Task: estimate the LDA result for the Si_Al defect (next to 3 As and 1 Sb) in ordered AlAs₀.₅Sb₀.₅ (R3m) (1-in-14 replacement).
Answer: substitutional energy 1.76 eV

Q: What does PBE give for a vanadium dopant on a Nb site in NbS₄Sn (P3m1) (1-in-4 replacement) (remark: doubtful: it includes the strain energy of another functional's geometry)?
A: The substitutional energy is 0.51 eV.

Task: estimate the r²SCAN result for the C_N defect (site 4 of 4) in alpha-trisilicon tetranitride (1-in-16 replacement) (remark: doubtful: it includes the strain energy of another functional's geometry).
Answer: substitutional energy 3.87 eV

Q: What does vdW-DF-cx give for the Zr_Sc defect in ClCu₂N₂Sc (P-6m2) (1-in-4 replacement) (remark: doubtful: it includes the strain energy of another functional's geometry)?
A: The substitutional energy is -0.49 eV.

Task: estimate the PET-OMat-S+D3(BJ) (machine-learned potential) result for the Sb_Mo defect (site 1 of 4) in MoSSe (P3m1) (1-in-12 replacement).
Answer: substitutional energy 4.67 eV

Q: What does LDA give for the Sn_Ga defect in ordered In₀.₂₅Ga₀.₇₅Sb (P-43m) (1-in-12 replacement) (remark: doubtful: it includes the strain energy of another functional's geometry)?
A: The substitutional energy is 0.86 eV.

Task: estimate the rev-vdW-DF2 result for the S_Se defect (site 2 of 2) in 3R-molybdenum(IV) selenide (1-in-24 replacement).
Answer: substitutional energy -0.52 eV

Q: What does PBEsol give for Si substituting for N (next to 4 Sc and 2 Y) in Y2Sc3N5 (Immm) (1 in 15)?
A: The substitutional energy is 6.29 eV.

Task: estimate the PBE result for O substituting for N in HfNb3C2N2 (P-6m2) (1 in 8).
Answer: substitutional energy -1.57 eV

Task: estimate the LDA result for the Ge_Al defect in Al₂Zn (Immm) (1-in-18 replacement) (remark: doubtful: it includes the strain energy of another functional's geometry).
Answer: substitutional energy 0.28 eV

Q: What does PBE give for the Zn_Sn defect in Ag₆SbSn (Pmm2) (1-in-4 replacement)?
A: The substitutional energy is 0.07 eV.

Task: estimate the LDA result for Ge substituting for P in wurtzite BP (P63mc) (1 in 18) (remark: doubtful: it includes the strain energy of another functional's geometry).
Answer: substitutional energy 2.07 eV

Q: What does PET-OMAD-S+D3(BJ) (machine-learned potential) give for the Cd_Ga defect (next to 3 As and 1 P) in CuPt-ordered GaP₀.₅As₀.₅ (1-in-14 replacement)?
A: The substitutional energy is 1.34 eV.

Task: estimate the SevenNet-0 (machine-learned potential) result for the Pt_Cu defect in C11b CuHf₂ (1-in-9 doping, with -0.8% equibiaxial strain parallel to (001)).
Answer: substitutional energy -1.71 eV

Q: What does PBE give for the Hf_Zr defect in zirconium diphosphide (Pnma) (1-in-8 replacement)?
A: The substitutional energy is 0.18 eV.

Q: What does MS2 give for N substituting for O in CaPd3O4 (Pm-3n) (1 in 16) (remark: doubtful: it includes the strain energy of another functional's geometry)?
A: The substitutional energy is 3.15 eV.

Q: What does PBE+D3(BJ) give for the Sn_Bi defect in tetragonal bismuthyl iodide (1-in-8 replacement)?
A: The substitutional energy is 0.60 eV.

Task: estimate the r²SCAN+SOC result for Hf substituting for Ti in TiTaC2 (Pmmn) (1 in 8) (remark: doubtful: it includes the strain energy of another functional's geometry).
Answer: substitutional energy 0.12 eV

Task: estimate the r²SCAN+D3(BJ) result for the Se_I defect in demicheleite-(I) (bismuth sulfide iodide) (1-in-8 replacement).
Answer: substitutional energy 1.80 eV

Task: estimate the PET-MAD-S 1.6 (machine-learned potential) result for the Zr_La defect in Al₆La (P4/nbm) (1-in-4 replacement).
Answer: substitutional energy 1.00 eV

Q: What does PET-OMAD-S (machine-learned potential) give for the Al_Cd defect (next to 6 Se) in Cd₃SSe₂ (P-3m1) (1-in-12 replacement)?
A: The substitutional energy is -0.58 eV.

Task: estimate the BLYP result for the Hf_Ta defect in NbO₅Ta (Pmc2₁) (1-in-4 replacement) (remark: doubtful: it includes the strain energy of another functional's geometry).
Answer: substitutional energy 0.64 eV

Task: estimate the PBE result for the Si_Al defect in ordered In₀.₅Al₀.₅P (P3m1) (1-in-9 replacement).
Answer: substitutional energy 1.88 eV

Q: What does PET-OMAD-S (machine-learned potential) give for the P_C defect in niobium(IV) carbide (I4/mmm) (1-in-16 doping, with +1.6% equibiaxial strain parallel to (001))?
A: The substitutional energy is 0.60 eV.

Task: estimate the PET-MAD-S 1.6 (machine-learned potential) result for the Hf_Ca defect in CaMg₂ (P6₃/mmc) (1-in-12 replacement).
Answer: substitutional energy 1.81 eV

Q: What does SCAN give for the Sb_Ge defect in ordered Ge₀.₅Si₀.₅O₂ (P-42₁m) (1-in-4 replacement) (remark: doubtful: it includes the strain energy of another functional's geometry)?
A: The substitutional energy is 4.04 eV.

Q: What does r²SCAN give for the Si_B defect in Al₂BGaP₄ (Pmm2) (1-in-4 replacement) (remark: doubtful)?
A: The substitutional energy is -0.41 eV.

Q: What does r²SCAN+D3(BJ)-ATM give for the Ge_Al defect in AgAlCl₆Cs₂ (Fm-3m) (1-in-4 replacement) (remark: doubtful: it includes the strain energy of another functional's geometry)?
A: The substitutional energy is 3.57 eV.

Task: estimate the PET-OMAD-S (machine-learned potential) result for Cl substituting for Se in WMoSeTe3 (P3m1) (1 in 4) (remark: doubtful: it includes the strain energy of another functional's geometry).
Answer: substitutional energy 0.49 eV

Task: estimate the PET-OMat-S (machine-learned potential) result for the P_Si defect (site 4 of 8) in Ge₃Si₈Sn (P3m1) (1-in-24 replacement).
Answer: substitutional energy 0.30 eV

Task: estimate the PBEsol result for the S_Se defect (next to 3 Cd and 1 Mn) in CdMnSe₂ (Cm) (1-in-16 replacement).
Answer: substitutional energy -0.26 eV

Q: What does MACE-MPA-0 (machine-learned potential) give for the Ta_Hf defect in ordered Hf₀.₅Zr₀.₅O₂ (P-4m2) (1-in-4 replacement)?
A: The substitutional energy is 2.13 eV.